Task: estimate the DFT (LDA) result for Sc substituting for Mo in wolframite-type MgMoO4 in P2/c (1 in 4).
Answer: net magnetic moment of the simulation cell (spin only) 3 Bohr magnetons and maximum site-projected spin moment 0.693 Bohr magnetons

Task: estimate the WC result for the (0001) surface plane of D019 MoCo3 (film thickness 8.1 Å) (remark: doubtful: it includes the strain energy of another functional's geometry).
Answer: γ_surf 3.0 J/m^2

Task: estimate the DFT-HSE06 result for the point defect Hf_La (8-fold site) in La4CuO7 in C2/m (x_Hf = 12.5%).
Answer: N(E) within ~0.4 eV of E_F 0.093 states/eV per atom

Q: What does BEEF-vdW give for the (10-10) surface plane of La3IrNi2Sn3 in P-62m (film thickness 12.8 Å)?
A: The work function is 2.9 eV.

Q: What does DFT-r2SCAN give for a (0001) film of Sc2Ni6Si (about 11 Å thick (on the ordered crystal's own axes), with Pd for the outermost Ni)?
A: The calculated bandgap is 0.0 eV.

Q: What does TPSS give for the (010) surface plane of Pb3SSe2 in P2_1/m (film thickness 6.4 Å)?
A: The CBM depth below vacuum is 3.7 eV.

Task: estimate the DFT-PBEsol result for a thin film exposing the (110) face of RuIr8 (parent-cubic {100} orientation, thickness of about 12 Å, with replacement of the outermost iridium by cobalt).
Answer: work function 4.5 eV

Q: What does DFT-PBEsol give for an atomically thin sheet of AsP in C2/m (2 monolayers)?
A: The ionization potential is 5.2 eV.